Calculated properties

We ran CCSD(T)//ωB97X-D3(BJ) on the gas-phase dissociative ionization e⁻ + AlMe2Et → AlMe2⁺ + C2H5 + 2 e⁻ (remark: not checked against measurements) and found that its 0 K thermochemical limit for the reaction is 9.47 eV.
When a freestanding [111]-oriented nanowire, 0.59 nm in diameter, of cubic aluminum [Fm$\bar{3}$m, cubic] (12 atoms per unit cell) is calculated with RPBE on rescaled r2SCAN geometries (remark: this method missed its lab check on elements' work functions; partly reconstructed from the ideal cut; counted from a Fermi level inside its gap), the work function is 4.05 eV.
We ran RPBE//r2SCAN+rVV10 on the reaction Si4H10(g) → Si2H5* + Si2H5* (dissociative adsorption) at two bonded surface atoms (bare Ge and bare Ge) on otherwise hydrogen-terminated Ge(110) surface (1.36 nm² surface cell) (remark: r2SCAN+rVV10 missed its lab check on barriers) and found that its activation barrier from the adsorbed state is 1.02 eV, its saddle-point energy relative to the separated reactants is 1.43 eV, its reverse barrier is 1.87 eV and its max(E$_{j}$ − E$_{i}$) over all states i and later states j of the reaction path is 1.43 eV.
We ran rev-vdW-DF2 on r2SCAN+rVV10 geometries on one Re atom on free-standing monolayer 1H-WSe2 with one W vacancy (remark: the same calculation in r2SCAN+rVV10 missed its lab check) and found that its energy change from an adatom on the pristine sheet to the most stable site is -10.80 eV.
When [Zr(H$_{3}$SiO$_{4}$)(OH)(H$_{2}$O)$_{6}$]2+ (solvent: water) (dodecahedral, singlet, ligand bound by 1 O, protonated at O ×3; ligand, in any protonation state: silicate) is calculated with B3LYP-D4/C-PCM with 12 explicit outer waters, the avg. d(Zr–O_ligand) is 2.001 angstrom, the average Zr–OH bond length is 2.099 angstrom, the Zr–water bond distance (avg.) is 2.307 angstrom, the hydrogen-bond number N$_{HB}$ (donor: solute, acceptor: outer waters) is 13 and the number of hydrogen bonds accepted from outer-sphere water molecules is 2.
When the reaction O-[C4H12NSi]* + HfCl4 → O-HfCl3* + [C4H12NSi]Cl at a full inhibitor layer of bis(dimethylamino)dimethylsilane (bound by SiMe2(NMe2)2 + H* → SiC4H12N* + C2H7N; 1.7 per nm²) on amorphous HfO$_{2}$ with 6.7 OH/nm² (1.19 nm² surface unit cell, gas-phase pressure of 10 Pa) is calculated with transition-state theory on optB88-vdW//r2SCAN+rVV10 (remark: not checked against measurements; an unconfirmed saddle; one patch of a glass that a learned potential made; with estimated vibrations), the log10(k/s⁻¹) from the adsorbed state at 250 °C is -15.3.
We ran PBEsol on ZrO$_{2}$ in the polar orthorhombic Pca2_1 structure with Y replacing 6.25% and Si replacing 3.12% of the cations, charge-balanced by vacancies on 1.56% of the O sites (stress-free, one Zr$_{29}$Y$_{2}$SiO$_{63}$ SQS, monodomain, 1 = long axis, 3 = polarization direction with fluorite as the nonpolar reference) (remark: not checked against measurements; functionals disagree widely) and found that its d33 piezoelectric coefficient is -0.7 pm/V and its effective thin-film piezoelectric constant d33,f, clamped in plane, along c is -1.50 pm/V.
We ran HSE06 on wurtzite AlN with Y on 8.33% of the cation sites, with the dopants filling adjacent basal planes in turn (stress-free, Al44Y4N48 cell) and found that its longitudinal acoustic velocity along c (open circuit) is 10.09 km s⁻¹.
We ran r²SCAN on a C–H defect pair ($\mathrm{C_{N}}$–$\mathrm{H_{i}}$) in c-boron nitride (defect charge of 0) (remark: such values missed their lab check, which had only other elements) and found that its initial-state contribution to the B 1s XPS binding-energy shift from the pristine crystal, averaged over 2 atoms 1.5 Å from the defect centre is 0.07 eV, its initial-state B 1s BE shift vs. pristine bulk (one atom, 1.9 Å from defect center) is -0.85 eV, its initial-state B 1s BE shift vs. pristine bulk (one atom, 2.0 Å from defect center) is -0.70 eV, its initial-state B 1s BE shift vs. pristine bulk (one atom, 2.5 Å from defect center) is 0.22 eV and its initial-state B 1s BE shift vs. pristine bulk (one atom, 2.6 Å from defect center) is 0.20 eV.
We ran RPBE on Sn on a lattice site ($\mathrm{Sn_{Ni}}$) in fcc nickel (remark: this method missed its lab check) and found that its change in defect formation energy at -1.5% volumetric strain under hydrostatic deformation is 155 meV, its change in defect formation energy at +1.5% volumetric strain under hydrostatic deformation is -148 meV, its change in defect formation energy at -2% biaxial strain in the (111) plane is 305 meV, its change in defect formation energy at +2% biaxial strain in the (111) plane is -274 meV, its change in defect formation energy at -1% strain under uniaxial stress along [100] is 29 meV and its change in defect formation energy at +1% strain under uniaxial stress along [100] is -29 meV.
We ran rev-vdW-DF2 on Al(C$_{2}$H$_{5}$)$_{2}$F adsorbate on Al$_{3}$Ti(110), Al-terminated (remark: some starts fell apart, so it may be short-lived) and found that its d$_{min}$(Al_ads-Al_surf) is 2.88 angstrom, its smallest bond length between Al of the adsorbate and Ti of the surface is 3.10 angstrom, its smallest bond length between F of the adsorbate and Al of the surface is 1.86 angstrom, its longest Al-C bond length in the adsorbate is 2.03 angstrom, its d$_{max}$(C-C) within the adsorbate is 1.54 angstrom and its d_Al–F of the adsorbed species is 1.89 angstrom.
We ran harmonic transition-state theory on optB88-vdW//rev-vdW-DF2 on the reaction Cu(CH3C(O)CHC(CH2)O)(acac)* → Cu(acac)* + CH3C(O)CHC(CH2)O* on Al-terminated θ-CuAl2(001) (acac: acetylacetonate) (remark: the same calculation in rev-vdW-DF2 missed its lab check on barriers; the surface itself rearranges; a bond is so stretched that an adsorbate may be little more than its pieces) and found that its log10 of the rate constant of the forward reaction in s⁻¹ at 200 °C is 7.9, its log10 of the rate constant of the forward reaction in s⁻¹ at 300 °C is 8.8 and its log10 of the rate constant of the forward reaction in s⁻¹ at 400 °C is 9.4.
We ran scalar-relativistic Hartree-Fock on a neutral Be atom interacting with a neutral Ni atom in vacuum (lowest-energy state found, zero impact parameter, as a function of c.m. collision energy) (remark: not checked against measurements) and found that its distance of closest approach at 3000 eV is 0.1771 angstrom.
We ran HSE06-D3(BJ)//r2SCAN+rVV10 on the reaction O-AlEt2* → O-Al(CH2CH2)* + C2H6 (hydrogen transfer between ligands; following O-H* + AlEt3 → O-AlEt2* + C2H6; the grafted Al is bonded to one O and one OH of the surface) on hydroxylated α-cristobalite SiO$_{2}$(101) with 4.9 single silanols per nm² (1.63 nm² surface cell) (remark: not checked against measurements; a lower path may exist) and found that its forward reaction barrier, E$_{a}$,fwd is 3.05 eV and its activation energy of the reverse reaction starting from the adsorbed products is 1.47 eV.
When the gas-phase protolysis CoCp2 + CH3OH → Co(CH3O)Cp + CpH is calculated with ωB97X-D3(BJ), the S(products) − S(reactants) at 298 K and 1 bar is 53.2 J/(mol K) and the ΔZPVE from reactants to products is -2.4 kJ mol⁻¹.
We ran r2SCAN+rVV10 on the reaction N-H* + Hf(MeCp)2Me(OMe) → N-Hf(MeCp)2Me* + MeOH (with that N pulled off the surface, so that the unit has no bond to the surface; Hf(MeCp)2Me(OMe) = methoxo(methyl)bis(methylcyclopentadienyl)hafnium) on NH$_{2}$/NH$_{3}$-terminated AlN(0001), with NH$_{2}$ on 3/4 and NH$_{3}$ on 1/4 of the topmost Al atoms (1.00 nm² supercell) (remark: this method missed its lab check on barriers; a higher saddle may lie on the way; the polar slab has an unscreened field) and found that its E$_{a}$ from the adsorbed state is 2.49 eV and its E$_{TS}$ − E(separated reactants) is 1.67 eV.